Computed values

a-Al2O3 functionalized with OH at 7.2 groups/nm², Al atom (bonded to C and 2 Cl, and to O of the surface) of intact adsorbed AlMeCl2, adsorption density 0.90 nm⁻² by r2SCAN ΔSCF on r2SCAN+rVV10 geometries (remark: not checked against measurements; one small patch, and a learned potential made the glass; the surface is metastable, as it has a lower form) → core-level Al 2p3/2 binding-energy shift (relative to Al bonded to C and 2 Cl in gaseous AlMeCl2) -1.99 eV, initial-state part of the Al 2p3/2 shift (relative to Al bonded to C and 2 Cl in gaseous AlMeCl2) -1.10 eV, final-state (screening) part of the Al 2p3/2 shift (relative to Al bonded to C and 2 Cl in gaseous AlMeCl2) -0.89 eV